First-principles data

1. ordered In0.25Ga1.75O3 in P-1, triclinic, Mg substitutional on In (Mg_In), in the growth regime where the defect forms most readily: r²SCAN with HSE06 band edges (remark: further charges may be stable) formation energy in the 0 charge state with the Fermi level at the valence band maximum 1.73 eV
2. CaFe2Si2B in P4/mmm: r²SCAN + SOC Fe orbital magnetic moment (spin quantization axis along c) 0.021 μB, Si orbital magnetic moment (spin quantization axis along c) -0.003 μB, B orbital magnetic moment (spin quantization axis along c) -0.003 μB, m_orb(Fe) for M ∥ a 0.047 μB, m_orb(Si) for M ∥ a -0.001 μB, m_orb(B) for M ∥ a 0.001 μB
3. Bi2In4S9 (001) on a GeSe (001) substrate: r²SCAN+rVV10 with HSE06 band edges (remark: this method missed its lab check) conduction band discontinuity ΔEc (positive if higher in Bi2In4S9) -1.08 eV
4. SmAuAs2 in Cmce, orthorhombic, 197Au Mössbauer parameters: r2SCAN Mössbauer quadrupole splitting of gold 0.51 mm/s, EFG tensor eigenvalue Vzz for Au 4.73 ×10²¹ V/m², quadrupole asymmetry parameter for gold 0.28
5. B-Ta2O5 in C2/c, Si on Ta's site, in the growth that favours it most: r²SCAN with HSE06 band edges formation energy in the +3 charge state with the Fermi level at the valence band maximum -1.59 eV, formation energy in the +2 charge state with the Fermi level at the valence band maximum 0.67 eV
6. LaIr3AuB in P6/mmm, 197Au Mössbauer spectrum: r2SCAN Mössbauer quadrupole splitting of gold -2.66 mm/s, EFG tensor eigenvalue Vzz for Au -25.1 ×10²¹ V/m², quadrupole asymmetry parameter for gold 0.00
7. Ta6Fe5Ru in Cmmm, orthorhombic: r²SCAN + SOC magneto-crystalline anisotropy energy density K_MCA 0.14 MJ/m³, magnetocrystalline anisotropy (MCA) 0.031 meV per magnetic atom
8. 21R-SiC in R3m, holes: r²SCAN + SOC maximum PF/τ at 300 K 12 ×10¹⁰ W/(m K² s), maximum PF/τ at 900 K 59 ×10¹⁰ W/(m K² s)
9. stannic iodate (Sn(IO3)4) in P-1, triclinic, Sb substitutional on Sn (Sb_Sn), in equilibrium with the host's decomposition products: r²SCAN+rVV10 with HSE06 band edges defect formation energy E^f for a mid-gap Fermi level 0.50 eV
10. NbCrFe in Imma, orthorhombic: r²SCAN + SOC orbital moment μL of Nb with magnetisation parallel to [203] 0.003 μB, orbital moment μL of Cr with magnetisation parallel to [203] -0.022 μB, orbital moment μL of Fe with magnetisation parallel to [203] 0.042 μB, orbital moment μL of Fe for b-axis magnetisation 0.042 μB
11. Y3Ir2Ge4 in C2/m, monoclinic: r2SCAN EFG tensor eigenvalue Vzz for Ir 22.3 ×10²¹ V/m², quadrupole asymmetry parameter for iridium 0.46, abs(CQ) for Ir 440 MHz, highest zero-field quadrupole resonance frequency of the Ir nuclei 228 MHz
12. Pt2CoGe in Fmmm, orthorhombic: r²SCAN + SOC orbital moment μL of Ge for b-axis magnetisation 0.004 μB, m_orb(Co) for M ∥ a 0.034 μB